DFT results

We ran DFT-PBEsol on BiMnS₂ in C2/m and found that its mean atomic volume is 19.7 Å3/atom. We ran MACE-MPA-0 (machine-learned potential) on Hf₂RhRu in Fm3̄m and found that its mean atomic volume is 17.3 Å3/atom.